First-principles data

With r2SCAN+SOC, we obtain for a neutral B vacancy in Zr3InB [Pm-3m] (35-atom cell) a mean density of states in a window of roughly ±0.4 eV centred on E_F of 0.665 states/eV per atom.

With HSE12s, we obtain for an Ag atom occupying a Pd lattice site (next to 2 Ga, 8 Pd and 2 Zr) in tetragonal GaPd6Zr [P4/mmm] (sublattice concentration 1/24) (remark: doubtful) a mean density of states in a window of roughly ±0.4 eV centred on E_F of 0.160 states/eV per atom.